Simulation summary

* ZnGeF6 (R-3): r²SCAN+rVV10 volume 11 Å3/atom
* SrIr2As2 (I4/mmm): DFT (r2SCAN) magnetization M 0.0 μB per atom
* BaIr2 (P4132): DFT (r2SCAN) shear modulus G 28 GPa, modulus of elasticity 78 GPa
* TlAgMgHgS4 (I-4), (001) surface: DFT (r2SCAN) surface formation energy 0.5 J/m2